Compound	Space group	System	Functional	Remark	Result
monoclinic As$_2$Se$_3$	P2$_1$/c	Hf atom occupying an As lattice site (Hf$_\text{As}$), 4e site, 3 × Se at avg. 2.42 Å, all Δμ = 0 vs. the pure elements	HSE06	a hybrid suits this metal reservoir poorly; not checked against measurements	defect formation energy at mid-gap -2.24 eV; thermodynamically stable charge state at E$_F$ = E$_{VBM}$ + E$_g$/2 1 e; defect formation energy at the valence band maximum (q = +1) -3.27 eV; defect formation energy at the valence band maximum (q = 0) -1.85 eV; defect formation energy at the valence band maximum (q = -1) -0.23 eV; defect formation energy at the valence band maximum (q = -2) 1.58 eV
gaseous Ta(NtBu)(NMe2)3	-	name: (tert-butylimido)tris(dimethylamido)tantalum	ωB97X-D3(BJ)	-	Ta Hirshfeld charge 0.67 e; tert-butylimide ligand charge (Hirshfeld) -0.29 e; Hirshfeld charge on each NMe2 ligand -0.13 e
Ta$_2$N	P$\bar{3}$1m	bound F–vacancy pair, with the vacancy on the N site,, lowest-energy N site, F coordinated by 4 Ta and 2 N, vacancy formation energy included, F from HF releasing H$_2$, N referenced to the pure element	PBEsol on rescaled r2SCAN geometries	not checked against measurements	solution energy E$_{sol}$ excluding zero-point energy 5.39 eV; impurity solution energy after r2SCAN zero-point correction 5.37 eV
5-layer stack of WSe2 in AbA CaC AbA BaB AbA stacking	-	atomic planes listed from the bottom, A/B/C for anions and a/b/c for cations	rev-vdW-DF2	not checked against measurements	lattice constant a (taken from the isolated layer and kept fixed) 3.299 angstrom; interlayer binding energy per van der Waals gap 22.79 meV/Å^2; potential step ΔV (upper minus lower vacuum) 0.0 mV; vertical 2D polarization (up is positive) 0.000 pC/m
rutile TiO2 with 2 Al for Ti and 1 O vacancy in 16 formula units	-	lowest arrangement found, (110) film at 0% biaxial strain, space group Fmm2	DD-PBE0 on r2SCAN+rVV10 geometries	not checked against measurements; for one orientation of the dopants	calculated energy band gap 3.30 eV
RP-structured Sr$_2$ZrO$_4$	-	film orientation: (001), biaxial strain: 0%, space group: P42/ncm, axes: ideal Ruddlesden-Popper cell with a ≤ b	PBEsol on r2SCAN+rVV10 geometries	this method missed its lab check	ion-clamped dielectric constant in the a direction 4.22; bb component of the electronic dielectric tensor 4.22; optical dielectric constant along the c axis 4.18
α-cristobalite SiO2(101) with 4.9 single silanols per nm²	-	reaction O-SiMe3* + BCl3 → O-BCl2* + SiMe3Cl (inhibitor's displacement; following O-H* + SiMe3(NMe2) → O-SiMe3* + HNMe2; the grafted Si is bonded to one O of the surface), 1.63 nm² cell	HSE06-D3(BJ)//r2SCAN+rVV10	not checked against measurements	forward reaction barrier from the adsorbed state 1.93 eV; relative energy of the transition state (zero = separated reactants) 1.22 eV; reverse barrier from the adsorbed products 2.14 eV; energetic span of the reaction path, desorption included (largest rise from any state to a later one) 1.93 eV
RuTi	Pm$\bar{3}$m	vacancy-mediated migration of Co, occupying the Ru lattice site, associated with a missing Ru atom	r2SCAN	-	QTAIM charge of Co in the ground-state configuration -1.18 e; Co magnetic moment in the lowest-energy configuration 1.20 μB; defect relaxation volume in the ground state -5.8 Å³; shortest Co-Ti distance in the lowest-energy state 2.62 angstrom; shortest Co-Ru distance in the lowest-energy state 3.02 angstrom
decomposition of CH$_3$OH* to CH$_2$OH* + H* over Mo(110) in the presence of coadsorbed cyclopentadienyl (Cp) at 2.3 nm⁻²	-	simulation cell of 1.75 nm² in the surface plane	r2SCAN+rVV10//rev-vdW-DF2	the same calculation in rev-vdW-DF2 missed its lab check on clean surfaces' barriers; any barrier to entering the layer is left out	E$_{TS}$ − E(gas-phase reactant) -0.08 eV
the CsCl-type RhAl(110) / 7 atomic planes of N-terminated rock-salt TiN(111) / CsCl-type RhAl(110) junction	-	listed from the bottom up, matched at 6:10:6 surface cells, strained by up to 1.7%, each crystal's close-packed rows turned from the last one's by 19° then 19°	RPBE	the same calculation in r2SCAN missed its lab check; an idealized interface	work of adhesion between TiN and upper RhAl 1.41 J/m²
β-Ga$_2$O$_3$	-	N atom occupying an O lattice site (N$_\text{O}$), O site with 3 Ga ligands, mean bond length 1.87 Å, net spin moment 0 μB when the charge is +1 and 1 μB when it is 0	HSE06	a lower electronic state was found; from an extrapolated curve; such values missed their lab check	reorganisation energy λ for q = 0, starting at the q = +1 equilibrium geometry 4.07 eV; Huang–Rhys factor S for relaxation in charge state 0 from the geometry of charge state +1 120
tetragonal (P42/nmc) ZrO2 with La on 6.25% of the cation sites, compensating vacancies on 1.56% of the O sites and uncompensated vacancies on 3.12% of the O sites	-	stress-free, one quasi-random Zr30La2O61 cell	r2SCAN+rVV10	-	mean Bader charge on La atoms 2.15 e; mean Bader charge on Zr atoms 2.61 e; mean Bader charge on O atoms -1.36 e
the gas-phase dissociative ionization e⁻ + C2H5I → CH2ICH2⁺ (rearranged) + H + 2 e⁻	-	parent molecule: iodoethane	ωB97M-V//ωB97X-D3(BJ)	-	reaction threshold energy from thermochemistry at 0 K 11.39 eV
gas-phase dissociative ionization e⁻ + MeSH → CH2SH + H⁺ + 2 e⁻	-	parent molecule: methanethiol	r2SCAN-D4//ωB97X-D3(BJ)	not checked against measurements	reaction threshold energy from thermochemistry at 0 K 17.40 eV
interstitial Cl in amorphous In-Zn-O with an In/Zn atomic ratio of 1/2	-	position occupied in the -1 charge state by chloride, with Zn–Cl bond distances of 2.26 and 2.58 Å, ε$_F$ at the CBM, Cl chemical potential taken from ½Cl$_2$	HSE06	a learned potential made the glass; not checked against measurements; one site in one model; includes a lasting rearrangement of the glass	energy required to form the defect in charge state -1 -0.67 eV
gas-phase dissociation C2F5CN⁺ (much stretched) → CF2CN + CF3⁺	-	parent molecule: pentafluoropropionitrile	ωB97M-V//ωB97X-D3(BJ)	not checked against measurements; DFT may falsely share the charge between the ion's pieces	ΔE$_{diss}$(0 K) 0.39 eV
an isolated pair of neutral Xe and Pb atoms	-	lowest electronic state found, spin-unrestricted	scalar-relativistic r2SCAN	-	⟨S²⟩ value at R = 0.9 Å 2.02; ⟨S²⟩ value at R = 1 Å 2.02; ⟨S²⟩ value at R = 1.1 Å 2.02; ⟨S²⟩ value at R = 1.2 Å 2.02; ⟨S²⟩ value at R = 1.3 Å 2.01; ⟨S²⟩ value at R = 1.4 Å 2.01
gaseous NHF	-	name: fluorohydridonitrogen	binary-encounter-Bethe (BEB) theory on Hartree-Fock orbitals with an ωB97M-V threshold	not checked against measurements	σ$_{max}$ (total electron-impact ionization) 2.99 Å²; position of the maximum in the electron ionisation cross-section 108 eV
[TiO$_2$Cl(OH)]2− in water	-	four-coordinate tetrahedral, total spin 0	B3LYP-D4/C-PCM with no outer waters	-	length of the O–H bond to the most positive H atom 0.968 angstrom; zero-point energy (ZPE) 48.6 kJ mol⁻¹; ligancy of Ti 4
initially bare MgO(100), after replacing 5.7 O per nm² by 2 Br each	-	1.41 nm² cell	r2SCAN+rVV10	a rebuilt layer, which a real surface needn't reach	vacuum level shift relative to the unmodified surface, referenced to the electrostatic potential deep in the slab 2.02 eV
Mo + Hf system (two neutral atoms in free space)	-	lowest-energy state found, with respect to the isolated atoms	scalar-relativistic LDA	not checked against measurements	pair potential V(r) at r = 0.8 Å 586.2 eV; pair potential V(r) at r = 0.9 Å 344.8 eV; pair potential V(r) at r = 1 Å 204.0 eV
electron-impact cracking of SiF$_2$BrI gas to SiFBrI⁺ + F + 2e⁻	-	-	PBE0-D3(BJ)//ωB97X-D3(BJ)	not checked against measurements	reaction threshold energy from thermochemistry at 0 K 14.07 eV
Mo(C$_6$H$_6$)$_2$ on clean Ru(0001)	-	coverage 0.99 per nm², reacted: split into MoC12H10 (on Ru) and 2 × H (on Ru), 2 Mo-C and 2 C-H bonds opened	vdW-DF2	the same calculation in r2SCAN+rVV10 missed its lab check; other products may be lower	reactive adsorption energy E$_{ads}$ vs. gas-phase adsorbate (more negative = stronger binding) -0.97 eV
oxygen vacancy (V_O) in amorphous InGaZnO$_4$ quenched at 3 K/ps	-	simulation cell of 168 atoms, sample ID 7	HSE06 + transition-state theory with r2SCAN prefactors	a learned potential made the glass; not checked against measurements	activation energy of the defect's diffusivity at charge +2, 100 to 400 °C 1.33 eV; log10 of the frequency factor D$_0$ for diffusion in cm²/s, charge +2, 100–400 °C -2.6
freestanding (110)-oriented HfO$_2$ thin film 8 cation layers thick, cut from the ferroelectric orthorhombic Pca2_1 phase	-	polar axis: c, adsorbed H$_2$O: 1 per face, cell area: 36 Å²	r2SCAN+rVV10	not checked against measurements; sensitive to the arrangement of H; the k-mesh can miss a band edge	average ionization potential of the two surfaces 6.29 eV; electron affinity averaged over both surfaces 1.58 eV; calculated energy band gap (counting any surface states) 4.70 eV
amorphous In-Ga-Zn oxide (In:Ga:Zn = 5:1:3)	-	O atom (bonded to 2 In, 1 Ga and 1 Zn; 2.79 Å from the defect) at an O vacancy (charge +2; the missing O was bonded to 2 In and 1 Zn; nearest metals Zn at 2.0 Å, In at 2.4 Å, In at 2.5 Å, In at 3.4 Å and In at 3.5 Å)	LAK on r2SCAN geometries	such values missed their lab check; a learned potential made the glass	C_Q (e²qQ/h) of ¹⁷O 3.56 MHz
β-Si$_3$N$_4$(0001) with NH$_2$ and NH coverages of 6.0 and 6.0 nm⁻²	-	etch step (*N)2SnF2 + HCl(g) → (*N)SnClF2 + *NH (HCl breaking the Sn-N back bond; once the site has reacted with 1 HF; Sn in place of the reacting Si atom; the site also has a dative bond to *NH2), periodic slab with a lateral area of 1.50 nm²	HSE06-D3(BJ)//r2SCAN+rVV10	not checked against measurements; other bonds change too	reaction energy at the most favourable site found (product relative to separated reactants) -1.24 eV
amorphous In-Ga mixed oxide with a molar In-to-Ga ratio of 1:1	-	In atom (with a share of the trapped electrons; neighbours O at 2.24, 2.30, 2.51 and 2.54 Å; nearest metal Ga at 3.23 Å; 3.88 Å from the defect) at interstitial H (charge -1; as a hydroxyl; nearest metals Ga at 2.4 Å, In at 2.6 Å, In at 2.7 Å, Ga at 2.8 Å and Ga at 2.9 Å)	HSE06 on r2SCAN geometries	such values missed their lab check, which had only other elements; a learned potential made the glass; the structure isn't a minimum in HSE06; metals trap two of the electrons, and in HSE06 such forms are almost never as stable as charge +1; includes a lasting rearrangement of the glass; the sign means little, as η is near 1	¹¹⁵In NMR quadrupolar coupling parameter C_Q 293 MHz; electric field gradient asymmetry parameter 0.87
tBuCOOH adsorbed on hydroxylated anatase TiO2(001), with 4.7 terminal OH per nm²	-	coverage 0.78 per nm², intact	RPBE-D3//r2SCAN+rVV10	not checked against measurements; the real surface's reconstruction is left out	ΔE$_{ads}$ (negative means binding) -0.86 eV
C vacancy near the interface of SiO2 on 4H-SiC(11-20)	-	0.8 Å into the 4H-SiC from interface 2, at a site bonded to 1 O + 3 Si	HSE06	one site in one model	integrated spin density in charge state -2 0.00 μB; d$_{min}$(O-Si) across the vacancy, q = -2 1.79 angstrom
gaseous WCl5(NH2)	-	name: amidopentachlorotungsten	ωB97M-V without VV10//ωB97X-D3(BJ)	not checked against measurements	mean electronic polarisability at zero frequency 20.4 Å³
3-layer stack of GaS in AbbA BccB AbbA stacking	-	atomic planes listed from the bottom, A/B/C for anions and a/b/c for cations	rev-vdW-DF2	not checked against measurements	valence band edge referenced to the upper vacuum level -5.985 eV; E$_{CBM}$ − E$_{vac}$ (top side) -4.141 eV